Within optB88-vdW//r²SCAN+rVV10, the reaction Ru(tmm)(CO)3 → Ru(tmm)(CO)2* + CO* (Ru(tmm)(CO)3 = tricarbonyl(trimethylenemethane)ruthenium) at a full inhibitor layer of iodoethane (bound by EtI → C2H5* + I*; 2.7 per nm²), less one molecule per cell, on clean Cu(111) surface (1.48 nm² supercell) (remark: not checked against measurements; the inhibitors move aside, over an unknown barrier) is found to have an energy of the transition state with respect to the separated reactants of -0.18 eV, an activation energy from the adsorbed state of 0.66 eV, a change in transition-state energy due to the inhibitor (inhibited − uninhibited, most favorable site on each) of -0.14 eV and a reaction energy from the separated reactants to the adsorbed products of -0.78 eV. HfCl4 adsorbed on a full inhibitor layer of trimethoxy(propyl)silane (bound by Si(nPr)(OMe)3 → SiC5H13O2* + CH2O* + ½ H2; 2.0 per nm²), less one molecule per cell, on clean W(110) surface (1.48 nm² supercell) was studied in optB88-vdW//r²SCAN+rVV10 (remark: not checked against measurements; the reference layer relaxed to a lower form), where its energy of molecular adsorption, with negative values meaning bound equals -2.39 eV. Within r²SCAN+rVV10 on rescaled r²SCAN geometries, B at a vacancy trap on the Al sublattice of OsAl (space group Pm3̄m) (remark: not checked against measurements; the lone vacancy reconstructs, with one Os atom moved from its own site to a site of Al) is found to have a base-10 logarithm of the number of vacancies per host atom needed to bind half of the boron atoms at 100 °C of -30.2, a base-10 logarithm of the number of vacancies per host atom needed to bind half of the boron atoms at 400 °C of -16.9 and a base-10 logarithm of the number of vacancies per host atom needed to bind half of the boron atoms at 800 °C of -10.7. Within transition-state theory on r²SCAN+rVV10, a single Ir adatom at an A-type step on Ir(111) with Si in every other edge site (remark: this method missed its lab check on barriers; the added element's arrangement is assumed) is found to have a Γ_edge per path for hops along the step foot at 25 °C of 2e-10 s⁻¹, a Γ_edge per path for hops along the step foot at 100 °C of 5.7e-06 s⁻¹, a Γ_edge per path for hops along the step foot at 250 °C of 0.70 s⁻¹ and a Γ_edge per path for hops along the step foot at 400 °C of 460 s⁻¹. Within HISS, interstitial Pt in wurtzite GaN (space group P63mc) (net spin 1 μB at charge +1 and 0 μB at charge 0) (remark: such values missed their lab check) is found to have a luminescence band width at 0 K for capture of an electron by the defect with charge +1 of 0.42 eV and a full width at half maximum of the emission band at 0 K for hole capture at charge 0 of 0.34 eV. antipolar orthorhombic (Pbca) Hf0.5Zr0.5O2 with Ti on 6.25% of the cation sites (clamped to the polar phase's (111) plane at 0% biaxial strain, in its own lowest orientation, one quasi-random Hf15Zr15Ti2O64 cell) was studied in DFT (r2SCAN) (remark: not checked against measurements), where its theoretical energy band gap (counting any defect levels) equals 3.36 eV. the aqueous cleavage of the Si-O bond of SiF2-O in the ring SiF2O(SiH2O) (a cluster model of strained SiO2) by HF (3 further explicit waters, etchant at 1 mol/L, associative path) was studied in r²SCAN-D4/SMD//B3LYP-D4 (remark: this method missed its lab check; no saddle was found, so a constrained structure stands in for it), where its ΔG(separated reactants → TS1) for Si-O formation with 2 H transfers at 25 °C equals 30.5 kJ/mol. Within harmonic transition-state theory on rev-vdW-DF2, the reaction cyclo[CH(Si)CHCHCHCH]* → (Cp)* + Si* on Si-terminated C49-TiSi2(021) (axes a < c < b) (remark: this method missed its lab check on barriers) is found to have a log10(k_f/s⁻¹) at 200 °C of 5.6, a log10(k_f/s⁻¹) at 300 °C of 6.8, a log10(k_f/s⁻¹) at 400 °C of 7.6 and a log₁₀(k_−1/s⁻¹), reverse step, per site with θ = 1 for each reacting adsorbate, T = 300 °C of 8.1. Within rev-vdW-DF2, CoCl2 adsorbed on Si-terminated CoSi2(111) (remark: this method missed its lab check) is found to have an adsorption energy (negative values indicate binding) of -3.55 eV and an E_form (ref. Co(s), HCl(g), H₂(g)) of -2.06 eV. Within ωB97X-D3(BJ), the reactant complex (RC) for the ligand-exchange reaction WOCl₄ + BH₃ → WH(O)Cl₃ + BH₂Cl in the gas phase (singlet state) is found to have a B–Cl distance (bond formed in the reaction) of 3.28 Å and a Mayer bond order of the B–Cl bond formed in the reaction of 0.00. Within r²SCAN on r²SCAN+rVV10 geometries, a surface Co atom (bonded to H and 9 Co, and to S of the adsorbate; 0.1 Å above the adsorbate-free surface's top heavy atom) beside reacted PhSH (split into C6H5S (on Co) and H (on Co)) on clean Co(0001) surface (coverage 1.19 × 10¹⁴ cm⁻²) (remark: other products may be lower) is found to have a Co Bader charge (ground state) of 0.16 e, a Bader atomic charge q(Co) in the core-hole final state, hole charge counted of 0.03 e, a ground-state local spin moment of Co of 1.72 μB and a m_spin at the Co site (core hole present) of 0.43 μB. Within PBEsol + transition-state theory with r²SCAN vibrations, yttrium monosilicide (space group Cmcm) (stoichiometric composition) (remark: the same calculation in r2SCAN missed its lab check on diffusion in compounds; a lower path may exist) is found to have an activation energy for net-transport (non-tracer) diffusion of whole formula units along the b axis at 300 °C of 4.93 eV, a log10 D_b of whole formula units (D_b in cm²/s, net transport along b, not tracer) at 100 °C of -66.0, a log10 D_b of whole formula units (D_b in cm²/s, net transport along b, not tracer) at 300 °C of -42.7 and a log10 D_b of whole formula units (D_b in cm²/s, net transport along b, not tracer) at 400 °C of -36.3. Within r²SCAN+rVV10, polar orthorhombic (Pca21) ZrO₂ with Ta on 12.5% of the cation sites and N on 6.25% of the anion sites (0 GPa, one Zr₂₈Ta₄O₆₀N₄ quasirandom supercell, spatially uniform +P to −P switching, cross-plane oxygen motion through Pbcm) (remark: this method missed its lab check; real films switch at far lower fields) is found to have an intrinsic coercive field from the maximum slope of the switching path, forward of 14.0 MV/cm and an intrinsic coercive field from the maximum slope of the switching path, backward of 13.1 MV/cm. The reaction Si-Si + H2 → Si-H + H-Si of one molecule with one Si-Si bond in hydrogenated amorphous silicon (a-Si:H) containing 10% hydrogen (H₁₂Si₁₀₈ supercell) (at one 2.43 Å bond picked for a low product, with the attacked Si bonded to 4 Si, and the leaving Si to 4 Si at angles of 62°, 91° and 119° to the bond, with the molecule beside it, before it reacts) was studied in r²SCAN+rVV10 (remark: a learned potential made the glass), where its net atomic charge on the attacked Si (Bader) equals -0.09 e, its QTAIM charge of the leaving Si atom equals -0.06 e, its QTAIM charge of the molecule's attacking H atom equals -0.07 e and its Bader charge q(H) of the transferred atom equals -0.01 e. A Cl atom (in ClMoO2; bonded to Mo) of the adsorbed product of the step O-H* + MoO2Cl2 → O-MoO2Cl* + HCl on Si0.5Ge0.5(100), with OH on each dimer's Si and H on its Ge, on alternate sides of the row (coverage 0.82 per nm²) was studied in r²SCAN on r²SCAN+rVV10 geometries (remark: one random arrangement of the alloy; the product may have lower forms; less sure, as electrons probably drifted into a level that the hole pulls down), where its Bader atomic charge q(Cl) in the core-hole final state, hole charge counted equals 0.13 e and its screening electrons gained by the adsorbate with the core hole (Bader count, which overstates charge transfer) equals 0.43. Within DFT (r2SCAN), an O atom (bonded to 1 In, 1 Ga and 1 Zn; 3.36 Å from the defect) at interstitial H (charge +1; as a hydroxyl; nearest metals Ga at 2.4 Å, Ga at 2.5 Å, Ga at 2.5 Å, Ga at 2.6 Å and Zn at 2.8 Å) in low-density amorphous InGaZnO₄ (5.24 g/cm³) (remark: such values missed their lab check; a learned potential made the glass; the sign means little, as η is near 1) is found to have a ¹⁷O QCC (C_Q) of 4.14 MHz and a quadrupolar asymmetry of 0.94.